Simulation summary

With r2SCAN meta-GGA, we obtain for Ba2PdZn6 in P-3m1, #164 a permittivity at 633 nm (ε1) of -10 and a permittivity at 633 nm (ε2) of 15.
With r2SCAN meta-GGA, we obtain for CoPt3 in P-6m2, #187 a permittivity at 633 nm (ε1) of -14 and a permittivity at 633 nm (ε2) of 22.
With r2SCAN meta-GGA, we obtain for LaNi4Cu in P-6m2, #187 a permittivity at 633 nm (ε1) of -7.9 and a permittivity at 633 nm (ε2) of 24.
With r2SCAN meta-GGA, we obtain for Ni2Rh in Immm, #71 a permittivity at 633 nm (ε1) of -16 and a permittivity at 633 nm (ε2) of 28.
Calculations on SrZn6Ga2 in P4/mmm, #123 with r2SCAN meta-GGA yield a permittivity at 633 nm (ε1) of -1.9 and a permittivity at 633 nm (ε2) of 35.
Calculations on LaMgGa3 in I-4m2, #119 with r2SCAN meta-GGA yield a permittivity at 633 nm (ε1) of 2.9 and a permittivity at 633 nm (ε2) of 26.
With r2SCAN+rVV10, we obtain for SrRhPdBi2 in P21/m, #11 a permittivity at 633 nm (ε1) of -4.1 and a permittivity at 633 nm (ε2) of 11.
Calculations on Y2AgZn3Al4 in P-4m2, #115 with r2SCAN meta-GGA yield a permittivity at 633 nm (ε1) of 1.4 and a permittivity at 633 nm (ε2) of 22.
Calculations on BaRh12Si6 in R-3m, #166 with r2SCAN meta-GGA yield a permittivity at 633 nm (ε1) of 1.2 and a permittivity at 633 nm (ε2) of 18.
With r2SCAN meta-GGA, we obtain for Ba2AgSi3 in Fmmm, #69 a permittivity at 633 nm (ε1) of 10 and a permittivity at 633 nm (ε2) of 11.
Calculations on MgTiAu2 in Fm-3m, #225 with r2SCAN meta-GGA yield a permittivity at 633 nm (ε1) of 0.27 and a permittivity at 633 nm (ε2) of 13.
Calculations on ScAuGa in P-6m2 with r2SCAN meta-GGA yield a permittivity at 633 nm (ε1) of -0.33 and a permittivity at 633 nm (ε2) of 20.
With r2SCAN meta-GGA, we obtain for Ba2CuGeSi2 in Fmmm, #69 a permittivity at 633 nm (ε1) of 9.2 and a permittivity at 633 nm (ε2) of 12.
Calculations on Sr3Mg2Sn9 in Immm with r2SCAN meta-GGA yield a permittivity at 633 nm (ε1) of -5.4 and a permittivity at 633 nm (ε2) of 22.
With r2SCAN meta-GGA, we obtain for Sr4Ru3O10 in Cmce, #64 a permittivity at 633 nm (ε1) of 3.6 and a permittivity at 633 nm (ε2) of 2.7.
With r2SCAN+rVV10, we obtain for Y3BBi in Pm-3m, #221 a permittivity at 633 nm (ε1) of 1.0 and a permittivity at 633 nm (ε2) of 15.
Calculations on La2Pt6Ge in C2/m with r2SCAN meta-GGA yield a permittivity at 633 nm (ε1) of -1.6 and a permittivity at 633 nm (ε2) of 24.
With r2SCAN meta-GGA, we obtain for La2NiGe3 in Pmm2 a permittivity at 633 nm (ε1) of 1.4 and a permittivity at 633 nm (ε2) of 18.
Calculations on ZrAuZnSn in Pmmm, #47 with r2SCAN meta-GGA yield a permittivity at 633 nm (ε1) of 9.3 and a permittivity at 633 nm (ε2) of 20.
Calculations on YHf2Zr3N6 in C2/m, #12 with r2SCAN meta-GGA yield a permittivity at 633 nm (ε1) of -12 and a permittivity at 633 nm (ε2) of 1.9.
With r2SCAN meta-GGA, we obtain for Sr2AlGe in P21/m a permittivity at 633 nm (ε1) of 5.5 and a permittivity at 633 nm (ε2) of 15.
Calculations on La2Rh2Ga in C2/c, #15 with r2SCAN meta-GGA yield a permittivity at 633 nm (ε1) of 1.2 and a permittivity at 633 nm (ε2) of 20.
With r2SCAN meta-GGA, we obtain for LaZrNi8B2 in P6/mmm, #191 a permittivity at 633 nm (ε1) of -5.9 and a permittivity at 633 nm (ε2) of 25.
Calculations on CaCo in R-3m, #166 with r2SCAN+rVV10 yield a permittivity at 633 nm (ε1) of 0.89 and a permittivity at 633 nm (ε2) of 10.
Calculations on Pd3Au2Ga in Cmmm with r2SCAN meta-GGA yield a permittivity at 633 nm (ε1) of -6.9 and a permittivity at 633 nm (ε2) of 17.
With r2SCAN meta-GGA, we obtain for MgRu2Si in Fm-3m, #225 a permittivity at 633 nm (ε1) of -2.4 and a permittivity at 633 nm (ε2) of 3.5.
Calculations on Sc2NiSi2 in P4/mbm, #127 with r2SCAN meta-GGA yield a permittivity at 633 nm (ε1) of 11 and a permittivity at 633 nm (ε2) of 22.
Calculations on WNi2Rh in I-4m2, #119 with r2SCAN meta-GGA yield a permittivity at 633 nm (ε1) of 11 and a permittivity at 633 nm (ε2) of 36.
With r2SCAN meta-GGA, we obtain for Y6BSe5 in C2/m, #12 a permittivity at 633 nm (ε1) of 1.9 and a permittivity at 633 nm (ε2) of 5.6.
With r2SCAN meta-GGA, we obtain for SmAuAl in Pnma, #62 a permittivity at 633 nm (ε1) of -3.9 and a permittivity at 633 nm (ε2) of 17.
With r2SCAN meta-GGA, we obtain for La5Pb3Sb in P63/mcm a permittivity at 633 nm (ε1) of 8.5 and a permittivity at 633 nm (ε2) of 18.
Calculations on La2NiGa3 in Fmmm, #69 with r2SCAN meta-GGA yield a permittivity at 633 nm (ε1) of 0.23 and a permittivity at 633 nm (ε2) of 12.